* Mn5PdPt4 (Pmmm): DFT-r2SCAN average QTAIM charge of Mn 0.92 e, average QTAIM charge of Pd -0.68 e, average QTAIM charge of Pt -0.98 e
* PdZr2Hf2 (C2/m, no. 12): DFT-r2SCAN average QTAIM charge of Hf 0.25 e, average QTAIM charge of Zr 0.60 e, average QTAIM charge of Pd -1.71 e
* Mn3Co (Immm): DFT-r2SCAN average QTAIM charge of Mn 0.19 e, average QTAIM charge of Co -0.57 e
* Sn12LaCa3 (P4/mmm, no. 123): DFT-r2SCAN average QTAIM charge of Ca 1.33 e, average QTAIM charge of La 1.34 e, average QTAIM charge of Sn -0.44 e
* GaMoNbTi (P4mm, no. 99): DFT-r2SCAN average QTAIM charge of Ti 1.17 e, average QTAIM charge of Nb 0.56 e, average QTAIM charge of Mo -0.80 e, average QTAIM charge of Ga -0.93 e
* TiP3TeO12 (R3c, no. 161): DFT-r2SCAN average QTAIM charge of Ti 2.49 e, average QTAIM charge of P 3.90 e, average QTAIM charge of Te 3.09 e, average QTAIM charge of O -1.44 e
* BaCeCrN4 (P21/m): DFT-r2SCAN average QTAIM charge of Ba 1.51 e, average QTAIM charge of Ce 2.09 e, average QTAIM charge of Cr 1.74 e, average QTAIM charge of N -1.34 e
* C10H16ClN2S4Sb (P-1): r²SCAN+rVV10 average QTAIM charge of N -1.25 e, average QTAIM charge of H 0.04 e, average QTAIM charge of Sb 1.36 e, average QTAIM charge of C 0.18 e, average QTAIM charge of S -0.15 e, average QTAIM charge of Cl -0.69 e
* TaTi2ScC4 (I4/mmm, no. 139): DFT-r2SCAN average QTAIM charge of Sc 1.69 e, average QTAIM charge of Ti 1.80 e, average QTAIM charge of Ta 2.10 e, average QTAIM charge of C -1.85 e
* EuHfB2O6 (R-3, no. 148): DFT-r2SCAN average QTAIM charge of Eu 1.69 e, average QTAIM charge of Hf 2.79 e, average QTAIM charge of B 2.42 e, average QTAIM charge of O -1.55 e
* Tl2InVCl6 (P-1): r²SCAN+U+rVV10 average QTAIM charge of Tl 0.77 e, average QTAIM charge of In 0.84 e, average QTAIM charge of V 1.77 e, average QTAIM charge of Cl -0.69 e
* AgEu2Te4 (P-4m2, no. 115): r²SCAN+rVV10 average QTAIM charge of Ag -0.04 e, average QTAIM charge of Eu 1.45 e, average QTAIM charge of Te -0.71 e
* Pt5Mg2Si3 (Cmc21, no. 36): DFT-r2SCAN average QTAIM charge of Mg 1.66 e, average QTAIM charge of Pt -1.33 e, average QTAIM charge of Si 1.11 e
* Pt6Cr2B (Fm-3m, no. 225): DFT-r2SCAN average QTAIM charge of Cr 1.14 e, average QTAIM charge of Pt -0.47 e, average QTAIM charge of B 0.56 e
* C12H4Cl4O2 (P-1, no. 2): r²SCAN+rVV10 average QTAIM charge of C 0.21 e, average QTAIM charge of H 0.12 e, average QTAIM charge of O -1.15 e, average QTAIM charge of Cl -0.19 e
* CeCrS3 (Pnma): DFT-r2SCAN average QTAIM charge of Ce 1.88 e, average QTAIM charge of Cr 1.40 e, average QTAIM charge of S -1.09 e
* SrBaOTe (Cmcm, no. 63): r²SCAN+rVV10 average QTAIM charge of Ba 1.46 e, average QTAIM charge of Sr 1.49 e, average QTAIM charge of O -1.49 e, average QTAIM charge of Te -1.45 e
* Sn6SiO8 (F-43m): DFT-r2SCAN average QTAIM charge of Sn 1.37 e, average QTAIM charge of Si 3.29 e, average QTAIM charge of O -1.44 e
* Sn4Pt3IrBa2 (P-4m2, no. 115): DFT-r2SCAN average QTAIM charge of Ba 1.31 e, average QTAIM charge of Ir -1.00 e, average QTAIM charge of Pt -1.23 e, average QTAIM charge of Sn 0.52 e
* IrRuNi (Imm2, no. 44): DFT-r2SCAN average QTAIM charge of Ni 0.15 e, average QTAIM charge of Ru 0.19 e, average QTAIM charge of Ir -0.34 e
* Pu2ScCs3Te6 (C2/m, no. 12): r²SCAN+rVV10 average QTAIM charge of Cs 0.75 e, average QTAIM charge of Sc 1.73 e, average QTAIM charge of Pu 1.62 e, average QTAIM charge of Te -1.20 e
* Ti6Cr2O15 (P-1, no. 2): r²SCAN+U average QTAIM charge of Cr 1.88 e, average QTAIM charge of Ti 2.41 e, average QTAIM charge of O -1.22 e
* Ni2MgP (Pnma, no. 62): DFT-r2SCAN average QTAIM charge of Mg 1.63 e, average QTAIM charge of Ni -0.35 e, average QTAIM charge of P -0.94 e
* TiSrO3 (P63/mmc, no. 194): DFT-r2SCAN average QTAIM charge of Sr 1.64 e, average QTAIM charge of Ti 2.32 e, average QTAIM charge of O -1.32 e
* NiY3B7 (Cmcm, no. 63): DFT-r2SCAN average QTAIM charge of Y 1.61 e, average QTAIM charge of Ni 0.15 e, average QTAIM charge of B -0.71 e
* GaIrFe4 (P4/mmm, no. 123): DFT-r2SCAN average QTAIM charge of Fe 0.23 e, average QTAIM charge of Ir -0.91 e, average QTAIM charge of Ga -0.02 e
* ordered Ga0.2Al0.8 (I4/mmm, no. 139): DFT-r2SCAN average QTAIM charge of Ga -0.59 e, average QTAIM charge of Al 0.15 e
* Au4AgSr2Ge3 (P-4m2, no. 115): DFT-r2SCAN average QTAIM charge of Sr 1.46 e, average QTAIM charge of Ag -0.04 e, average QTAIM charge of Au -0.79 e, average QTAIM charge of Ge 0.09 e
* Rh9WTi2 (R3m, no. 160): DFT-r2SCAN average QTAIM charge of Ti 1.55 e, average QTAIM charge of W 1.07 e, average QTAIM charge of Rh -0.46 e
* CuAsF6 (Fm-3m): DFT-r2SCAN average QTAIM charge of Cu 1.09 e, average QTAIM charge of As 3.08 e, average QTAIM charge of F -0.70 e
* C18H26N4NiO4 (P-1, no. 2): r²SCAN+rVV10 average QTAIM charge of N -1.30 e, average QTAIM charge of H 0.06 e, average QTAIM charge of Ni 1.26 e, average QTAIM charge of C 0.41 e, average QTAIM charge of O -1.25 e
* PdLaGe2 (Immm, no. 71): DFT-r2SCAN average QTAIM charge of La 1.53 e, average QTAIM charge of Pd -0.79 e, average QTAIM charge of Ge -0.37 e